{"formula": "Ag2CdSSnTe3", "sg": "Cm", "case": "-3% axial strain in the [010] direction", "xc": "r2SCAN", "remark": "without LO-TO splitting", "maximum zone-center phonon frequency (no LO-TO splitting) [1/cm]": 295}
{"formula": "ORb2S2Zn2", "sg": "C2/m", "xc": "HSE06", "cell length a [Å]": 12.08, "b [Å]": 3.946, "cell length c [Å]": 7.697, "ρ [g cm⁻³]": 4.038, "average nearest-neighbor distance [Å]": 2.333, "cell angle beta (conventional cell) [degrees]": 121.1}
{"formula": "Cl2HgMn", "sg": "C2/m", "case": "under biaxial strain of +1.6% in the (010) plane", "xc": "HSE06", "remark": "doubtful: it relaxed to a cell whose proportions differ from the given one's by over 8%", "calculated electronic band gap [eV]": 2.7}
{"formula": "Co2MnSn3", "sg": "Cmmm", "xc": "SevenNet-l3i5 (machine-learned potential)", "mean atomic volume [Å³ per atom]": 18}
{"formula": "KPo2Y", "sg": "P6_3/mmc", "xc": "MS2", "calculated minimum direct band gap [eV]": 1.912}
{"formula": "ZrTi2Nb6", "sg": "Fmmm", "xc": "HSE06", "density of electronic states g(E) within roughly 0.4 eV on either side of the Fermi level [states/eV per atom]": 1.201, "highest zone-center phonon frequency of the computed cell [1/cm]": 192.1, "formation energy referenced to the I4/mmm phases of TiNb2 and ZrNb2 [meV/atom]": 14.68}
{"formula": "CdMn2O6Zr", "sg": "R3", "xc": "r2SCAN", "electron effective mass [m₀]": 1.67}
{"formula": "ZnSn5", "sg": "Cmmm", "xc": "PBEsol", "heat of formation [eV per atom]": 0.0}